Calculated properties

Task: estimate the r²SCAN-D4//ωB97X-D3(BJ) result for the product complex of the gas-phase abstraction MoCl4 + CH3 → MoCl3 + CH3Cl (quartet) (remark: not checked against measurements).
Answer: ΔH(298 K) relative to separated reactants -11.3 kJ/mol

Q: What does HISS give for interstitial H in amorphous In-Zn oxide (In:Zn = 1:3) (mean over samples, Fermi level at the conduction band minimum, against ½H2) (remark: a learned potential made the glass; not checked against measurements)?
A: The formation energy at the most stable site in charge state +1 is -1.05 eV and the formation energy at the most stable site in charge state -1 (hydride only at charge -1) is 0.65 eV.

Task: estimate the PBE0-D3(BJ) result for gaseous InCl2(OMe).
Answer: dipole moment of the molecule, μ 1.38 D, E_HOMO -8.24 eV, computed ε_LUMO − ε_HOMO 5.68 eV, zero-point vibrational correction 113.8 kJ/mol, molar entropy under standard conditions of pressure, 298 K 389 J/(mol K) and calculated harmonic wavenumber of the strongest IR absorption band 1099 cm-1

Task: estimate the DFT-r2SCAN result for an O atom (bonded to 3 Ga; 2.78 Å from the defect) at an O vacancy (charge +2; the missing O was bonded to 2 In and 1 Ga; nearest metals Ga at 2.1 Å, In at 2.4 Å, In at 2.7 Å, Ga at 3.0 Å and Ga at 3.4 Å) in amorphous In-Ga oxide (In:Ga = 1:2) (remark: not checked against measurements; a learned potential made the glass; without the cell's charged background, about 0.2 eV higher per unit of positive charge; with the core hole its sign may differ).
Answer: O 1s XPS binding energy shift (initial-state approximation) referenced to the mean of all O sites in the defect-free film 0.84 eV and O 1s binding energy shift in the initial-state approximation, relative to the same atom without the defect 0.23 eV

Q: What does HSE06-D3(BJ) on r²SCAN+rVV10 geometries give for a parallel-aligned InSe homobilayer with AbbA-BccB stacking order (at 1 GPa vertical pressure, sites listed from the bottom up, capitals for anions) (remark: not checked against measurements)?
A: The potential step (top vacuum minus bottom vacuum) is -1.4 mV.

Q: What does optB88-vdW//rev-vdW-DF2 give for the reaction Cu(P(CH3)3)(Cp)* → Cu(Cp)* + P(CH3)3* on Al-terminated θ-CuAl2(001) (remark: this method puts whole depositions too far uphill)?
A: The reaction energy with each species adsorbed separately is -0.39 eV.

Task: estimate the optB86b-vdW result for monolayer ZrS₂ on monolayer GaSe in antiparallel AbbA BaC stacking (stacking written from the bottom layer up, anion sites capitalized, lattice mismatch fully accommodated by strain) (remark: not checked against measurements; sensitive to the choice of valence shells).
Answer: van der Waals gap (distance between facing atomic planes) 3.141 angstrom

Task: estimate the rev-vdW-DF2 result for the elementary step Ti(C₆H₆)₂* + * → Ti(C₆H₆)* + C₆H₆* on Si-terminated TiSi₂(111) in the C54 phase (remark: this method missed its lab check; the saddle is mainly another motion than the bond's breaking).
Answer: transition-state energy relative to the adsorbed reactant 0.80 eV and transition-state energy referenced to the vapour-phase reactant -0.26 eV

Task: estimate the RPBE ΔSCF on r²SCAN+rVV10 geometries result for a Ga atom (bonded to 3 C, and to O of the surface) of intact adsorbed GaEt3 on 0.25 ML O(fcc)/Ir(111)-(2×2) (surface concentration Γ = 0.98 nm⁻²) (remark: its lab check passed, but had no case like this; its calibration, in a metal, may not carry over; at best metastable, as a reacted form is lower).
Answer: Ga 2p3/2 core-level binding energy (CLBE, Fermi-level reference, aligned to one measured peak) 1115.54 eV

Q: What does rev-vdW-DF2//r²SCAN+rVV10 give for the reaction C4H9S* + NH3 → BuSH + NH2* at a full inhibitor layer of butanethiol (bound by BuSH → C4H9S* + ½ H2; 5.7 per nm²) on clean Ru(0001) (supercell area of 1.57 nm²) (remark: r2SCAN+rVV10 missed its lab check on layers' densities and losses; a higher saddle may lie on the way)?
A: The apparent activation energy relative to the separated reactants is 1.32 eV.

Task: estimate the HSE06-D3//r²SCAN+rVV10 result for CF₄ on the Si(100)-(2×1):F surface, one F on every dimer atom (molecular adsorption, coverage 0.85 nm⁻²) (remark: not checked against measurements).
Answer: adsorption energy, defined as E(adsorbate/surface) − E(surface) − E(free adsorbate) -0.14 eV

Task: estimate the optB88-vdW//rev-vdW-DF2 result for the reaction CH2CCHCCH* → CHCCHCCH* + H* on Al/Co-terminated CoAl(110) (remark: not checked against measurements).
Answer: reaction energy with each species adsorbed separately -0.30 eV